the study of doping limits (r²SCAN, against HSE06's band edges) gives CsRbSn2P2 (space group Pmc21) an upper limit of the Fermi level under n-type doping, measured down from the CBM of -0.38 eV.
the study of doping limits (r²SCAN+rVV10, against HSE06's band edges) predicts that Ag2CdSSnTe3 (space group Cm) has an upper limit of the Fermi level under n-type doping, measured down from the CBM of 0.12 eV and a p-type doping limit relative to the valence band maximum of 0.02 eV.
the study of doping limits (r²SCAN+rVV10, against HSE06's band edges) gives Ge4InKSe10 (space group I-4) an upper limit of the Fermi level under n-type doping, measured down from the CBM of 0.86 eV.
the study of doping limits (r²SCAN, against HSE06's band edges) gives hexagonal BaO3Ti an upper limit of the Fermi level under n-type doping, measured down from the CBM of -0.85 eV and a p-type doping limit relative to the valence band maximum of 1.35 eV.
the study of doping limits (r²SCAN+rVV10, against HSE06's band edges) gives PtSbAs (space group Pbca) an upper limit of the Fermi level under n-type doping, measured down from the CBM of -1.00 eV and a p-type doping limit relative to the valence band maximum of -1.22 eV.
the study of doping limits (r²SCAN+rVV10, against HSE06's band edges) predicts that RbScTe2 (space group P63/mmc) has an upper limit of the Fermi level under n-type doping, measured down from the CBM of -0.63 eV and a p-type doping limit relative to the valence band maximum of -0.78 eV.
the study of doping limits (r²SCAN+rVV10, against HSE06's band edges) gives In2Rb2SeTe3 (space group Fmm2) an upper limit of the Fermi level under n-type doping, measured down from the CBM of 0.01 eV.
the study of doping limits (r²SCAN, against HSE06's band edges) predicts that Sr2CaZnGaAsO4 (space group P21/m) has an upper limit of the Fermi level under n-type doping, measured down from the CBM of 0.54 eV.
the study of doping limits (r²SCAN+rVV10, against HSE06's band edges) gives BaSeTe (space group Cc) an upper limit of the Fermi level under n-type doping, measured down from the CBM of 0.37 eV.
the study of doping limits (r²SCAN, against HSE06's band edges) gives Ca3O6W (space group P21/c) an upper limit of the Fermi level under n-type doping, measured down from the CBM of 0.27 eV and a p-type doping limit relative to the valence band maximum of 1.59 eV.
the study of doping limits (r²SCAN+rVV10, against HSE06's band edges) gives BSe (space group P63/mmc) an upper limit of the Fermi level under n-type doping, measured down from the CBM of -0.24 eV.
the study of doping limits (r²SCAN, against HSE06's band edges) predicts that Mg3O16Pt4Zn5 (space group P2/m) has an upper limit of the Fermi level under n-type doping, measured down from the CBM of 0.65 eV, a p-type doping limit relative to the valence band maximum of 0.72 eV and a minimum of the electron and hole doping limits of 0.65 eV.
the study of doping limits (r²SCAN, against HSE06's band edges) gives BrMg2P3 (space group C2/c) an upper limit of the Fermi level under n-type doping, measured down from the CBM of 0.55 eV.
the study of doping limits (r²SCAN+rVV10, against HSE06's band edges) gives ordered GeTe0.75S0.25 (space group P2/c) an upper limit of the Fermi level under n-type doping, measured down from the CBM of 0.72 eV and a p-type doping limit relative to the valence band maximum of -0.62 eV.
the study of doping limits (r²SCAN, against HSE06's band edges) gives GeLi2S4Zn (space group Pc) an upper limit of the Fermi level under n-type doping, measured down from the CBM of 1.33 eV, a p-type doping limit relative to the valence band maximum of 0.92 eV and a max(n-type doping limit below CBM, p-type doping limit above VBM) of 1.33 eV.
the study of doping limits (r²SCAN, against HSE06's band edges) predicts that Ag4LuS8Sc3 (space group Pm) has an upper limit of the Fermi level under n-type doping, measured down from the CBM of 1.39 eV.